First-principles data

Within HSE06, B5P3Sb2 (R3m) ((0001) biaxial strain, ε = +3%) is found to have a V/N of 14.8 Å³/atom.